## Ta6CN2 (P-31m, #162), isolated Cu solute atom
DFT (r2SCAN) results
heat of solution of Cu: 2.58 eV
heat of solution of Cu at saturation: 2.58 eV
change of volume by one atom of Cu: -1.7 Å³
excess of the heat at saturation over that from the element: 0.00 eV

## intermetallic TaMo4 (I4/m, #87), isolated Cu solute atom
DFT (r2SCAN) results
heat of solution of Cu: 1.50 eV
heat of solution of Cu at saturation: 1.50 eV
change of volume by one atom of Cu: -5.0 Å³
excess of the heat at saturation over that from the element: 0.00 eV

## niobium carbide (Nb3C2) (R-3c, #167), isolated Cu solute atom
DFT (r2SCAN) results
heat of solution of Cu: 2.84 eV
heat of solution of Cu at saturation: 2.84 eV
change of volume by one atom of Cu: 10.9 Å³
excess of the heat at saturation over that from the element: 0.00 eV

## LuCoC (P42/mmc), dilute Cu solute
DFT (r2SCAN) results
heat of solution of Cu: 0.31 eV
heat of solution of Cu at saturation: 0.45 eV
change of volume by one atom of Cu: 1.6 Å³
excess of the heat at saturation over that from the element: 0.15 eV